DFT results

SiO<sub>2</sub>/Si(001) (model 3), Si atom (bonded to 1 H at 1.49 Å and 3 Si at 2.31 to 2.33 Å; bonded to the added H; 2.1 Å into the Si from the interface) at a Si vacancy with added H (charge 0; spin moment 1 μB; 3.0 Å into the Si from the interface) in a stack | PBEsol ΔSCF on HSE06 geometries (remark: atoms' shifts narrowly missed their lab check; one small model of the interface; the mean of any spin-split line; atoms move off their sites; the frozen core made Si's shifts 12% too large in test molecules) | core-level Si 2p binding-energy shift (relative to the mean line inside the Si without the defect): -0.20 eV